Computed values

Task: estimate the DFT-HSE06 result for the (010) surface of SrInClBr2 [P21/m] (9.4 Å film).
Answer: ionization potential 6.3 eV

Q: What does r²SCAN+D3(BJ) give for a sheet of InGa5Se2S4 [Cm] (1 layer) (remark: doubtful)?
A: The ionization potential is 6.4 eV.

Task: estimate the DFT-PBEsol result for tellurium incorporated on the sulfur sublattice (Te_S) in a sheet of InGeS₃ (16.7% Te) (remark: doubtful).
Answer: ionization potential 6.0 eV

Task: estimate the HSE06+D3 result for an atomically thin sheet of GeSSe [Pmm2] (2 layers) (remark: doubtful).
Answer: ionization potential 4.8 eV

Q: What does HISS+SOC give for the K₂PdF₃Br (010) surface [Amm2] (19.8 Å film)?
A: The ionization potential is 6.2 eV.

Q: What does HSEsol give for the (0001) surface of Mg3V2O8 [R-3m] (9.1 Å film)?
A: The ionization potential is 8.1 eV.

Q: What does DFT-HSE06 give for the (100) surface of ZrTaN3 [Pnma] (11.4 Å film)?
A: The ionization potential is 6.1 eV.

Q: What does DFT-HSE06 give for an atomically thin sheet of Bi₂Sb₂Ga₂Te₉ [C2/m] (2 layers) (remark: doubtful: this k-mesh is coarse for a metal)?
A: The ionization potential is 5.1 eV.

Task: estimate the DFT-PBEsol result for the (11-20) surface of InBi [P63mc] (9.5 Å film).
Answer: ionization potential 4.4 eV

Task: estimate the DFT-HSE06 result for the (100) surface of InGaAs2 [P-4m2] (10.4 Å film).
Answer: ionization potential 5.2 eV

Q: What does r²SCAN+SOC give for the Sr₂Sb₂Te (100) surface [I4/mmm] (8.6 Å film)?
A: The ionization potential is 4.3 eV.

Task: estimate the rVV10 result for an atomically thin sheet of USeO₅ [P2₁/m] (2 layers).
Answer: ionization potential 7.2 eV

Q: What does TPSS give for the (010) surface of InAlN2 [Pna21] (10.0 Å film)?
A: The ionization potential is 5.5 eV.

Q: What does MS-B86bl give for the (010) surface of Ga2PAs [P21/m] (9.8 Å film)?
A: The ionization potential is 4.9 eV.

Q: What does DFT-HSE06 give for the RbNaSe (100) surface [P4/nmm] (7.2 Å film)?
A: The ionization potential is 4.3 eV.

Q: What does DFT-r2SCAN give for the InGa₂PSb₂ (010) surface [Cm] (8.5 Å film)?
A: The ionization potential is 4.9 eV.